When a 2D form of Cr2Te2BrI [Pmm2, no. 25] (layer number N = 1) is calculated with r2SCAN+D3(BJ), the average nearest-neighbor distance is 2.663 Å, the vertical height h between the lowest and highest atoms is 6.037 Å, the lattice parameter along the a axis is 3.816 Å and the unit-cell parameter b is 5.439 Å.
We ran r2SCAN on Se substituting for Sb (site 1 of 3) in In5GaP3Sb3 [P3m1] (1 in 9) and found that its lattice parameter along the a axis is 4.361 Å, its lattice constant c is 21.27 Å, its avg. dopant–NN distance (4 neighbors) is 2.749 Å and its volumetric strain based on volume per atom is -0.350 %.
When the Zr-Ti-Pd compound ZrTi3Pd12 [P-3m1, no. 164] is calculated with PBEsol, the V/N is 15 Å³ per atom.
When a magnesium dopant on a silver site (5-fold site) in La-Ag-In-Al compound La2Ag3InAl4 [P-4m2, no. 115] (1 in every 12 substituted) is calculated with r2SCAN, the substitution energy E_sub is 0.8 eV.
We ran HISS on a (001) slab of scandium iron silicide ScFe4Si2 [P42/mnm, no. 136] (film 3.7 angstroms in thickness) (remark: doubtful) and found that its conduction band minimum below the vacuum level is 4.2 eV.
When the Fe-Co-Ni-Pd compound Fe3Co6NiPd5 [Cm, no. 8] is calculated with PBEsol, the V/N is 12 Å³ per atom.
We ran PBEsol on CoPt9Sn2 [P4/mmm] (remark: not the ground state) and found that its density of states N(E) averaged over approximately EF ± 0.4 eV is 0.827 states/eV per atom, its electron spin polarization in an energy window around EF is -33.73 % and its maximum atom-resolved spin moment is 2.248 Bohr magnetons.
When K2TeI4 [I4/mmm] is calculated with PBEsol+D3, the V/N is 42 Å³ per atom.